Calculated properties

[PET-OMat-S (machine-learned potential)] CoSe (P6_3/mmc), -2.4% uniaxial strain parallel to [0001]: lowest zone-center optical phonon frequency (negative if imaginary) = 70.00 1/cm
[GGA-PBE] Pb3SnS2Se2 (Pmmm): lowest zone-center optical phonon frequency (negative if imaginary) = -82.36 1/cm
[r²SCAN] In5GaN6 (Pmm2): lowest zone-center optical phonon frequency (negative if imaginary) = 66.29 1/cm
[PET-OMAD-S+D3(BJ) (machine-learned potential)] In3Al4P3As4 (R3m): lowest zone-center optical phonon frequency (negative if imaginary) = 31.37 1/cm
[MACE-MPA-0 (machine-learned potential)] Na2TaNbO6 (R3): lowest zone-center optical phonon frequency (negative if imaginary) = 89.11 1/cm
[MACE-MPA-0 (machine-learned potential)] In3Al3As3Bi2Sb (Cm): lowest zone-center optical phonon frequency (negative if imaginary) = 35.82 1/cm
[r2SCAN+SOC] InSe (I4/mcm), on the lattice of InTe: lowest zone-center optical phonon frequency (negative if imaginary) = -45.73 1/cm
[PET-OMat-S (machine-learned potential)] Sc2CoFeO6 (R3): lowest zone-center optical phonon frequency (negative if imaginary) = 195.4 1/cm
[GGA-PBEsol] ZnCdO2 (P4/mmm), +3.6% biaxial strain parallel to (100), zero out-of-plane strain: lowest zone-center optical phonon frequency (negative if imaginary) = -167.2 1/cm
[PET-OMAD-S (machine-learned potential)] Hf2Mo3N5 (R-3m): lowest zone-center optical phonon frequency (negative if imaginary) = -171.6 1/cm
[PET-OMat-S (machine-learned potential)] HfSi5C5Sn (P3m1): lowest zone-center optical phonon frequency (negative if imaginary) = 62.97 1/cm
[GGA-PBE] La2YAl3O9 (P-3m1): lowest zone-center optical phonon frequency (negative if imaginary) = -174.7 1/cm